Q: What does RPBE ΔSCF on r2SCAN+rVV10 geometries give for a C atom (in C8H13Pt; bonded to 3 C and Pt) of the adsorbed product of the step Pt(MeCp)Me3 → Pt(MeCp)Me2* + Me* on clean (111) surface of copper (areal coverage of 1.14 per square nanometer) (remark: not checked against measurements; the product may have lower forms)?
A: The core-level C 1s binding-energy shift (relative to C bonded to 3 C and Pt in gaseous Pt(MeCp)Me3, after adding the adsorbate-free surface's work function) is -0.88 eV.

Q: What does r2SCAN ΔSCF on r2SCAN+rVV10 geometries give for a Cl atom (bonded to Si and Ni of the surface) of reacted NbCl5 (split into Cl3Nb (on Ni and Si), Cl (on Si) and Cl (on Ni and Si)) on clean (010)-oriented NiSi surface (Pnma convention, b shorter than a and c) (areal coverage of 0.89 per square nanometer) (remark: not checked against measurements; the thin slab distorts; the surface is metastable, as it has a lower form; other products may be lower)?
A: The core-level Cl 2p3/2 binding-energy shift (relative to Cl bonded to Nb in gaseous NbCl5, a mean over 5 such atoms, after adding the adsorbate-free surface's work function) is -2.87 eV, the initial-state part of the Cl 2p3/2 shift (relative to Cl bonded to Nb in gaseous NbCl5, a mean over 5 such atoms, after adding the adsorbate-free surface's work function) is -0.66 eV and the final-state (screening) part of the Cl 2p3/2 shift (relative to Cl bonded to Nb in gaseous NbCl5, a mean over 5 such atoms, after adding the adsorbate-free surface's work function) is -2.21 eV.

Q: What does r2SCAN meta-GGA give for an In atom (bonded to 5 O; 3.93 Å from the defect) at interstitial H (charge -1; as H on metal; nearest metals In at 1.8 Å, Zn at 2.6 Å, In at 3.1 Å, Zn at 3.1 Å and Zn at 3.1 Å) in amorphous In-Zn mixed oxide with a molar In-to-Zn ratio of 1:1 (remark: not checked against measurements; a learned potential made the glass; usually not the lowest form at this charge; without the cell's charged background, about 0.2 eV higher per unit of positive charge; with the core hole its sign may differ)?
A: The initial-state In 1s binding-energy shift (relative to its element's mean in the defect-free film) is -0.29 eV and the initial-state In 1s binding-energy shift (relative to the same atom without the defect) is -0.10 eV.

Task: estimate the LAK on r2SCAN geometries result for an O atom (bonded to 1 Ga and 2 Zn; 3.45 Å from the defect) at an O vacancy with one H 3.5 Å away (charge -1; as H on metal; the missing O was bonded to 2 Ga and 1 Zn; the metals nearest to the vacant site are Ga at 1.3 Å, Ga at 1.8 Å, Zn at 2.1 Å, Ga at 3.2 Å and Ga at 3.5 Å) in amorphous Ga-Zn mixed oxide with a molar Ga-to-Zn ratio of 2:1 (remark: such values missed their lab check; a learned potential made the glass; metals trap two of the electrons; the sign means little, as η is near 1).
Answer: quadrupole coupling C_Q of ¹⁷O -3.70 MHz

Task: estimate the DD-PBE0 on HSE06 geometries result for the (Ti_Ga + H_i) complex in monoclinic Ga2O3 (charge +1, spin 1/2, on the Ga site with 6 O at a mean 2.00 Å, about C1 symmetry, nucleus: Ga with 4 O at 1.83 to 1.86 Å, 3.33 Å from the atom with the most spin) (remark: the sign means little, as η is near 1).
Answer: quadrupole coupling eQVzz/h of ⁶⁹Ga -14.8 MHz

Task: estimate the HSE06 hybrid DFT result for the (Al_Si + F_i) complex in alpha-quartz SiO2 (#154) (net spin moment: 1 μB for charge -1, 0 μB for charge -2) (remark: it has rearranged away from the named sites; the pair isn't bound at some charges; such energies were too low in their lab check).
Answer: vertical emission energy if radiative (electron capture at charge -1) 2.18 eV, vertical photoionization energy (electron release from charge -2) 5.84 eV, vertical emission energy if radiative (hole capture at charge -2) 1.98 eV and vertical photoionization energy (hole release from charge -1) 5.64 eV

Task: estimate the r2SCAN ΔSCF result for La on Hf's site next to interstitial H in HfSiO4 (I41/amd) (charge 0, atom: Si with 4 O at 1.58 to 1.70 Å, 2.2 Å from the defect) (remark: such values missed their lab check; the frozen core may make Si's shifts 10 to 20% too large).
Answer: core-level Si 2p binding-energy shift (relative to the perfect crystal) 0.45 eV, initial-state part of the Si 2p shift (relative to the perfect crystal) 0.40 eV and final-state (screening) part of the Si 2p shift (relative to the perfect crystal) 0.05 eV

Task: estimate the RPBE//rev-vdW-DF2 result for the dissociation of adsorbed HCOOH into adsorbed COOH and H on Cl-precovered Mo(321) (7.2 Cl atoms per nm²) (slab area 1.11 × 10⁻¹⁴ cm² per cell) (remark: the layer rearranges into a higher form than its reference, and a lower one may exist; the barrier may be too high, as the path starts above the reactants' lowest state; the reactant is unbound in this method, so this means little).
Answer: activation barrier from the adsorbed reactant 0.32 eV

Task: estimate the RPBE//rev-vdW-DF2 result for the reaction SiH3Cl* → SiH3* + Cl* on Si-terminated IrSi(011) (axes b < a < c) precovered with 8.9 Cl per nm² (slab area 1.57 × 10⁻¹⁴ cm² per cell) (remark: the layer rearranges into a higher form than its reference, and a lower one may exist; the reactant is unbound in this method, so this means little).
Answer: activation barrier from the adsorbed reactant 2.74 eV

Task: estimate the TASK on r2SCAN geometries result for BP (F-43m) with Se replacing 1.56% of the P atoms (6.7×10²⁰ cm⁻³) (periodic neutral impurities, r2SCAN lattice of the undoped host, spin-orbit coupling neglected) (remark: the same calculation in HSE06 missed its lab check).
Answer: Fermi level above the valence band edge 1.656 eV, optical effective mass of the electrons 0.358 m_e and unscreened plasma energy 1.61 eV

Task: estimate the r2SCAN+rVV10 result for a wurtzite ZnO(0001) capacitor with Hf(0001) electrodes under short-circuit boundary conditions (8 cation planes thick, hcp Hf strained to fit the film, single domain, at the interface that the polarization points away from) (remark: not checked against measurements; an interface reacted).
Answer: distance from the film's outermost cations to the electrode's first plane 4.07 Å, buckling of the electrode's first plane 0.00 Å, Bader charge of the nearer half of the electrode 14.53 e/nm², mean Bader charge of the film's outermost O -1.32 e and greatest height of the film's O beyond its outermost cations 3.21 Å

Task: estimate the HSE06 on r2SCAN geometries result for an O atom (bonded to 3 Ga and 1 Zn; 2.84 Å from the defect) at an O vacancy holding one H (charge +1; as H on metal; the missing O was bonded to 2 Ga; nearest metals Ga at 1.8 Å, Ga at 2.4 Å, Zn at 2.7 Å, Ga at 2.9 Å and Zn at 3.0 Å) in In-Ga-Zn oxide (amorphous, 1:4:1 metal atomic ratio) (remark: such values missed their lab check; a learned potential made the glass).
Answer: quadrupole coupling C_Q of ¹⁷O 2.39 MHz